First-principles data

According to DFT (PBEsol), the band of the O-H stretch of hydrogen-bonded OH2 bonded to Y (one mode per cell) at the reacting site before the step Y-O-H* + HfCl4 → Y-O-HfCl3* + HCl (earlier: YCp3 binds at O-H and loses Cp as CpH, then H2O replaces the grafted group's Cp with OH, releasing CpH (twice)) on OH-terminated α-cristobalite SiO2(101) with 4.9 single Si-OH groups per nm² (1.6 nm² per periodic cell) (remark: such values missed their lab check in r2SCAN+rVV10; one OH had gained or lost an atom beforehand, which the equation doesn't show) has a harmonic wavenumber of 2820 cm-1.
According to rev-vdW-DF2, the band of the symmetric Si-C stretch of CH3 bonded to Si (mixed with the symmetric Si-O stretch of O bonded to two Si; one mode per cell) at the reacting site after the step O-H* + SiMe3(NMe2) → O-SiMe3* + HNMe2 on Si(111) with a full monolayer of OH groups in on-top sites (1.2 nm² per periodic cell) (remark: an idealized termination; the product may have lower forms) has a harmonic wavenumber of 632 cm-1.
At the HSE06-D3(BJ) level, the band of the symmetric N-H stretch of hydrogen-bonded NH2 bonded to Si (2 modes per cell) at the reacting site before the step N-H* + SiMe3(NMe2) → N-SiMe3* + HNMe2 on (10-10)-oriented β-Si3N4 with 4.5 NH2 and 4.5 NH surface species per nm² (1.3 nm² per periodic cell) (remark: such values missed their lab check in r2SCAN+rVV10) shows a harmonic vibrational frequency (intensity-weighted average) of 3471 cm-1.
According to r²SCAN+rVV10, the band of the bend of OH bonded to two Hf (the 2nd highest in wavenumber of 6 such; 2 modes per cell) on amorphous HfO2 with a surface OH density of 6.7 nm⁻² (1.2 nm² per periodic cell) (remark: such values missed their lab check in r2SCAN+rVV10; one small patch, and a learned potential made the glass) has a harmonic vibrational frequency (intensity-weighted average) of 935 cm-1 and a harmonic freq. (deuterated, H → D) of 690 cm-1.